Calculated properties

Q: What does DFT (r2SCAN) give for an a-B0.7Si0.3ON0.43/Si stack (remark: a learned potential made the glass; this method failed its lab check)?
A: The insulator density is 1.883 g/cm³ and the insulator's optical permittivity is 2.340.

Q: What does DFT (r2SCAN) give for amorphous Hf0.8Ti0.2O1.22N0.52 on 4H-SiC (remark: a learned potential made the glass)?
A: The insulator density is 8.510 g/cm³ and the insulator's optical permittivity is 5.384.

Task: estimate the DFT (r2SCAN) result for an a-Ho0.9Ga0.1O1.5/GaN stack (remark: a learned potential made the glass).
Answer: insulator density 8.226 g/cm³ and insulator's optical permittivity 3.767

Task: estimate the DFT (r2SCAN) result for an a-P2O5/ML MoSe2 stack (remark: a learned potential made the glass; this method failed its lab check).
Answer: insulator density 1.923 g/cm³ and insulator's optical permittivity 1.993

Q: What does DFT (r2SCAN) give for amorphous Ta0.6Si0.4O1.4N0.6 on 4H-SiC (remark: a learned potential made the glass)?
A: The insulator density is 5.778 g/cm³ and the insulator's optical permittivity is 4.010.

Q: What does DFT (r2SCAN) give for amorphous Si0.6Ta0.4O1.89N0.21 on 4H-SiC (remark: a learned potential made the glass)?
A: The insulator density is 4.158 g/cm³ and the insulator's optical permittivity is 2.852.

Task: estimate the DFT (r2SCAN) result for an a-Tm0.6B0.4O1.5/Si stack (remark: a learned potential made the glass; this method failed its lab check).
Answer: insulator density 6.753 g/cm³ and insulator's optical permittivity 3.175

Q: What does DFT (r2SCAN) give for an a-Si0.7Ta0.3O1.31N0.56/GaN stack (remark: a learned potential made the glass)?
A: The insulator density is 4.120 g/cm³ and the insulator's optical permittivity is 3.279.